Calculated properties

* YCdSn (P63/mmc): DFT (r2SCAN) enthalpy of formation -0.58 eV/atom
* Cs3(TeO3)I (R3m): diffusion Monte Carlo on cohesion (with LDA's fixed nodes, against r²SCAN) DMC correction to E_coh -0.02 eV/atom